Calculated properties

formula, symmetry, functional, result, experiment
MgVSiO₄, "P4₁22, No. 91", r2SCAN+U, density 4.10 g/cm³; energy above competing phases 30 meV/atom, -
La₂Zr₄Ti₂N₉ (lanthanum zirconium titanium nitride), "C2/m, No. 12", PBEsol, density 6.45 g/cm³; energy above competing phases 101 meV/atom; states at Fermi level 0.30 per eV per atom, -
PtGeSe, "P2₁3, No. 198", r2SCAN, density 10.34 g/cm³; energy above competing phases 22 meV/atom; cohesive energy 4.62 eV/atom, PtGeSe (Pca21): density = 10.57 g/cm³ (X-ray density)
ZnSnP₂ (zinc tin phosphide), "R3m, No. 160", r2SCAN+rVV10, density 4.56 g/cm³; energy above competing phases 57 meV/atom; cohesive energy 3.27 eV/atom, "ZnSnP2 (chalcopyrite, I-42d): density = 4.527 g/cm³ (X-ray)"
Rh₂Sb (rhodium antimonide), "Fm-3m, No. 225", r2SCAN, density 10.08 g/cm³; cohesive energy 4.82 eV/atom; states at Fermi level 0.401 per eV per atom, -
ordered Ta₀.₅Nb₀.₅C, "P6₃/mmc, No. 194", r2SCAN, density 11.10 g/cm³; energy above competing phases 66 meV/atom; cohesive energy 8.02 eV/atom; states at Fermi level 0.22 per eV per atom, -
KMo₃Te₃ (potassium molybdenum telluride), "P6₃/m, No. 176", r2SCAN+rVV10, density 6.39 g/cm³; energy above competing phases -78 meV/atom; cohesive energy 4.35 eV/atom, -
Ag₉Ta₈O₂₄ (silver tantalum oxide), "R-3, No. 148", r2SCAN, density 8.30 g/cm³; energy above competing phases 77 meV/atom; cohesive energy 5.95 eV/atom; states at Fermi level 0.11 per eV per atom, -
Mn₃Fe₂Si₃ (manganese iron silicide), "P6₃/mcm, No. 193", r2SCAN, density 6.15 g/cm³; cohesive energy 4.49 eV/atom; states at Fermi level 0.389 per eV per atom, -
WSb₂O₆, "Pc, No. 7", r2SCAN, density 6.77 g/cm³; energy above competing phases -22 meV/atom; cohesive energy 5.18 eV/atom, "WSb2O6 (tungstibite, P21212): density = 6.9 g/cm³ (single crystal)"
SrO (strontium oxide), "P6₃/mmc, No. 194", r2SCAN, density 5.00 g/cm³; energy above competing phases 53 meV/atom; cohesive energy 5.24 eV/atom, "SrO (Fm-3m): density = 4.9 g/cm³, cohesive energy = 5.2 eV per atom (atomization enthalpy at 298 K, from measured heats, thermochemical cycle)"
Zr₇Ge₂C₆, "P6₃/mmc, No. 194", r2SCAN, density 6.49 g/cm³; energy above competing phases 41 meV/atom; cohesive energy 7.10 eV/atom; states at Fermi level 0.17 per eV per atom, -
LaMn₂AuTe₂O₁₂, "P-1, No. 2", r2SCAN+U, density 6.07 g/cm³; energy above competing phases 29 meV/atom, -
GeV2MoO10, P4/n, r2SCAN+U, density 4.06 g/cm³; energy above competing phases 29 meV/atom, -
Zr9C4O2, P-3c1, r2SCAN, density 6.61 g/cm³; energy above competing phases 106 meV/atom; cohesive energy 7.11 eV/atom; states at Fermi level 0.71 per eV per atom, -
WC-type RuB, -, r2SCAN, density 9.24 g/cm³; energy above competing phases -58 meV/atom; cohesive energy 6.60 eV/atom; states at Fermi level 0.25 per eV per atom, -
tetragonal Cu₂CdGeSe₄, -, r2SCAN, density 5.65 g/cm³; energy above competing phases 3 meV/atom; cohesive energy 3.27 eV/atom, "density = 5.45 g/cm³ (α, stannite type)"
GaGeTe, "R-3m, No. 166", r2SCAN+rVV10, density 5.40 g/cm³; energy above competing phases -3 meV/atom; cohesive energy 3.48 eV/atom, "density = 5.3 g/cm³ (rhombohedral, directly measured, below X-ray density)"
TlGa₃As₄ (thallium gallium arsenide), "I-42m, No. 121", r2SCAN+rVV10, density 6.13 g/cm³; energy above competing phases 44 meV/atom; cohesive energy 3.25 eV/atom, -
Rb₁₅Ag₈Tb₈CuCl₄₈, "R3, No. 146", PBEsol, density 3.75 g/cm³; energy above competing phases 30 meV/atom, -
Mo₃OS₃, "R-3, No. 148", r2SCAN, density 5.08 g/cm³; energy above competing phases 177 meV/atom; cohesive energy 4.99 eV/atom, -
Ba₂Sc₂SnSb (barium scandium tin antimonide), "P4/nmm, No. 129", r2SCAN+rVV10, density 5.05 g/cm³; energy above competing phases 71 meV/atom; cohesive energy 4.04 eV/atom; states at Fermi level 0.60 per eV per atom, -
Na₃VSe₄ (sodium vanadium selenide), "P2₁/c, No. 14", r2SCAN+rVV10, density 3.58 g/cm³; energy above competing phases -17 meV/atom; cohesive energy 3.48 eV/atom, -
LiAsF6, R-3, r2SCAN, density 3.51 g/cm³; energy above competing phases -137 meV/atom, -
Ca₂Hf₂N₃ (calcium hafnium nitride), "R-3m, No. 166", r2SCAN, density 7.46 g/cm³; energy above competing phases 73 meV/atom; cohesive energy 6.02 eV/atom; states at Fermi level 0.30 per eV per atom, -
RuSeS, "P2₁3, No. 198", r2SCAN, density 7.21 g/cm³; energy above competing phases 18 meV/atom; cohesive energy 4.52 eV/atom, -
Cs₁₈Br₁₉ (cesium bromide), "P2/m, No. 10", r2SCAN+rVV10, density 4.50 g/cm³; energy above competing phases 5 meV/atom; cohesive energy 3.14 eV/atom, -
Cs₂RuIr₇Te₁₆ (cesium ruthenium iridium telluride), "Pm, No. 6", r2SCAN+rVV10, density 9.04 g/cm³; energy above competing phases 26 meV/atom; cohesive energy 4.34 eV/atom; states at Fermi level 0.25 per eV per atom, -
Ni3GeSi5, P4/nmm, r2SCAN, density 5.36 g/cm³; energy above competing phases 32 meV/atom; cohesive energy 4.88 eV/atom; states at Fermi level 0.25 per eV per atom, -
ordered Na₀.₄Li₀.₆FeO₂, "P2₁/m, No. 11", r2SCAN+U+rVV10, density 4.37 g/cm³; energy above competing phases 40 meV/atom, -
BaCo2Ge2, I4/mmm, r2SCAN, density 6.59 g/cm³; energy above competing phases 53 meV/atom; cohesive energy 4.18 eV/atom; states at Fermi level 0.29 per eV per atom, -
NaScHf₂S₆ (sodium scandium hafnium sulfide), "P-31m, No. 162", r2SCAN, density 4.23 g/cm³; energy above competing phases 2 meV/atom; cohesive energy 5.45 eV/atom, -